DFT results

Q: What does r2SCAN-L give for Ag2CdSiS4 in I-42m, tetragonal (element: Cd)?
A: The average ¹¹³Cd isotropic shielding is 3352 ppm and the range of ¹¹³Cd NMR shieldings across sites is 0 ppm.

Task: estimate the r²SCAN result for FeCo5Ga2 in I4/mmm.
Answer: maximum on-site magnetic moment 3.04 μ_B, volume magnetization μ_0M 1.37 T, magnitude of the spin polarization at the Fermi level 17 % and E(lowest non-FM order) − E(FM) 22 meV per magnetic atom

Q: What does r2SCAN+DMFT at 600 K with a fixed double counting give for MnFe2Ge3 in Cmmm, orthorhombic?
A: The relative resistivity variation (assumed scattering rate 1/τ → 0.1/τ) is 14 %, the thermoelectric power factor S²σ of the paramagnetic phase at 600 K from DMFT is 0.1 μW/(cm K²) and the electronic thermal conductivity κ_e in the paramagnetic state at 600 K from DMFT is 11.6 W/mK.

Task: estimate the Boltzmann equation in r2SCAN result for Mn2CrSbO6 in R3, rhombohedral (temperature: 300) (remark: without scattering by spins).
Answer: κ_l,avg at T = 300 K (r²SCAN) 8.31 W/mK, minimum principal component of κ_ph(300 K) from the BTE at the r²SCAN level 5.92 W/mK and highest-to-lowest directional ratio of lattice thermal conductivity κ_l at 300 K obtained by solving the BTE with r2SCAN force constants 1.60

Task: estimate the r²SCAN result for YPdIn in P-62m.
Answer: magnetic moment per atom 0.0 μB per atom

Q: What does isotropic Eliashberg theory in r2SCAN give for ScHf in P-6m2, hexagonal?
A: The superconducting transition temperature from isotropic Eliashberg theory is 2.3 K.

Q: What does r2SCAN+rVV10 give for Y5InSe4 in I4/m?
A: The average volume per atom is 25 A^3/atom.

Task: estimate the r²SCAN result for niobium digermanide in P6_222, hexagonal.
Answer: shear modulus 117 GPa and Young's modulus 280 GPa